Calculated properties

We ran r2SCAN on an In atom (neighbours O at 2.11, 2.14, 2.16, 2.20 and 2.27 Å; nearest metal In at 3.22 Å; 4.95 Å from the defect) at an O vacancy (charge +1; the missing O was bonded to 1 In, 1 Ga and 2 Zn; nearest metals Ga at 1.9 Å, Zn at 2.2 Å, Zn at 2.3 Å, In at 2.4 Å and Zn at 3.3 Å) in amorphous InGaZnO$_{4}$ (a-InGaZnO$_{4}$) (remark: not checked against measurements; a learned potential made the glass; it may ionize in a larger cell; this method's Ga and In couplings were 30 to 70% too small in two measured radicals; the isotropic part lacks core polarization; this form is never the stable one in HSE06) and found that its ¹¹⁵In Fermi contact hyperfine coupling is 214 MHz, its principal value of A(¹¹⁵In) with the smallest magnitude is 212 MHz, its ¹¹⁵In hyperfine interaction along the principal axis of second-strongest coupling is 212 MHz and its A$_{max}$(¹¹⁵In) (hyperfine principal value of largest magnitude) is 219 MHz.